Calculated properties

TASK run on V_Ga + 2H complex near the amorphous SiO2/amorphous InGaZnO4 interface, 2.6 Å from interface 1 on the amorphous InGaZnO4 side (remark: one site in one model; one charge is only metastable; the glass itself may hold the carrier; includes a wider rearrangement of the stack; an unsure charge correction; the same calculation in HSE06 missed its lab check) finished: thermodynamic transition level ε(+4/+1) relative to the valence band maximum of amorphous InGaZnO4 = -0.35 eV
HISS run on V_O + NH complex near the a-Al2O3/a-InGaZnO4 interface, 0.4 Å from interface 2 on the amorphous Al2O3 side (remark: one site in one model; a metastable level in HSE06; the passivant doesn't stay bonded at the defect; the same calculation in HSE06 missed its lab check) finished: thermodynamic transition level ε(+2/+1) relative to the valence band maximum of amorphous InGaZnO4 = 2.17 eV, thermodynamic transition level ε(+1/0) relative to the valence band maximum of amorphous InGaZnO4 = 1.88 eV